Simulation summary

According to PBE0-D3(BJ)//ωB97X-D3(BJ), bond breaking in a free CoI molecule to give neutral Co and I atoms (remark: not checked against measurements; includes a large, rough spin-orbit shift) has a 0 K bond dissociation energy of 2.78 eV.

At the PBE0-D3(BJ)//ωB97X-D3(BJ) level, the gas-phase dissociation PH2(tBu) → PH(tBu) + H (remark: not checked against measurements) shows a 0 K bond dissociation energy of 3.32 eV.

According to B2GP-PLYP-D3(BJ)//ωB97X-D3(BJ), the gas-phase dissociation Ti(OiPr)2 → Ti(OiPr) + OiPr (remark: not checked against measurements; a ground state's spin is unsure) has a 0 K bond dissociation energy of 5.21 eV.

At the r2SCAN-D4//ωB97X-D3(BJ) level, Cl atom loss from gaseous HfCl4(NH3) to form HfCl3(NH3) (remark: not checked against measurements) shows a 0 K bond dissociation energy of 5.18 eV.

At the PBE0-D3(BJ)//ωB97X-D3(BJ) level, Cl atom loss from gaseous GeH3Cl to form GeH3 (remark: not checked against measurements) shows a 0 K bond dissociation energy of 4.07 eV.

According to PBE0-D3(BJ)//ωB97X-D3(BJ), the gas-phase dissociation PH2(NCO) → PH(NCO) + H (remark: not checked against measurements) has a 0 K bond dissociation energy of 3.08 eV.

At the PBE0-D3(BJ)//ωB97X-D3(BJ) level, the gas-phase dissociation TiCp(NH2)3 → Ti(NH2)3 + Cp (remark: not checked against measurements) shows a 0 K bond dissociation energy of 3.20 eV.

According to B2GP-PLYP-D3(BJ)//ωB97X-D3(BJ), the gas-phase dissociation CHFCl → CHF + Cl (remark: not checked against measurements) has a 0 K bond dissociation energy of 3.49 eV.

At the CCSD(T)//ωB97X-D3(BJ) level, the gas-phase dissociation IrO(OH)2 → Ir(OH)2 + O (remark: not checked against measurements; includes a large, rough spin-orbit shift; a ground state's spin is unsure) shows a 0 K bond dissociation energy of 4.80 eV.

At the PBE0-D3(BJ)//ωB97X-D3(BJ) level, the gas-phase dissociation As(OMe)3 → As(OMe)2 + OCH3 (remark: not checked against measurements) shows a 0 K bond dissociation energy of 3.11 eV.

According to CCSD(T)//ωB97X-D3(BJ), vapor-phase YH2(OH) splitting into neutral YH2 and OH fragments (remark: not checked against measurements) has a 0 K bond dissociation energy of 5.72 eV.

At the CCSD(T)//ωB97X-D3(BJ) level, the gas-phase dissociation NHSiMe3 → SiMe3 + NH (parent molecule: trimethylsilylaminyl radical) (remark: not checked against measurements) shows a 0 K bond dissociation energy of 3.90 eV.

According to CCSD(T)//ωB97X-D3(BJ), the gas-phase dissociation ZrCpCl2 → ZrCl2 + Cp (remark: not checked against measurements) has a 0 K bond dissociation energy of 4.91 eV.

At the ωB97M-V//ωB97X-D3(BJ) level, H atom loss from gaseous InHBr2 to form InBr2 (remark: not checked against measurements) shows a 0 K bond dissociation energy of 2.81 eV.

According to B2GP-PLYP-D3(BJ)//ωB97X-D3(BJ), the gas-phase dissociation TiCl2(NEtMe) → TiCl2 + NEtMe (remark: not checked against measurements) has a 0 K bond dissociation energy of 3.51 eV.

According to PBE0-D3(BJ)//ωB97X-D3(BJ), the gas-phase dissociation MoOCl(OiPr) → MoOCl + OiPr (remark: not checked against measurements) has a 0 K bond dissociation energy of 4.09 eV.

According to B2GP-PLYP-D3(BJ)//ωB97X-D3(BJ), I atom loss from gaseous SiFClI to form SiFCl (remark: not checked against measurements) has a 0 K bond dissociation energy of 1.34 eV.

According to B2GP-PLYP-D3(BJ)//ωB97X-D3(BJ), the gas-phase dissociation HfCpH2 → HfH2 + Cp (remark: not checked against measurements) has a 0 K bond dissociation energy of 4.98 eV.

At the r2SCAN-D4//ωB97X-D3(BJ) level, CHF=CF(g) dissociating to C2HF(g) and F(g) (parent molecule: 1,2-difluorovinyl radical) (remark: not checked against measurements) shows a 0 K bond dissociation energy of 2.72 eV.

According to CCSD(T)//ωB97X-D3(BJ), F atom loss from gaseous BiOF to form BiO (remark: not checked against measurements) has a 0 K bond dissociation energy of 3.94 eV.

According to B2GP-PLYP-D3(BJ)//ωB97X-D3(BJ), the gas-phase dissociation TiCl(OMe)2 → TiCl(OMe) + OCH3 (remark: not checked against measurements) has a 0 K bond dissociation energy of 4.65 eV.

At the B2GP-PLYP-D3(BJ)//ωB97X-D3(BJ) level, the gas-phase dissociation AlH3(SMe2) → AlH3 + Me2S (remark: not checked against measurements) shows a 0 K bond dissociation energy of 0.89 eV.

At the PBE0-D3(BJ)//ωB97X-D3(BJ) level, the gas-phase dissociation CoCp(OH2) → CoCp + H2O (remark: not checked against measurements) shows a 0 K bond dissociation energy of 0.81 eV.

At the CCSD(T)//ωB97X-D3(BJ) level, Cl atom loss from gaseous RuHCl2 to form RuHCl (remark: not checked against measurements; a ground state's spin is unsure) shows a 0 K bond dissociation energy of 3.82 eV.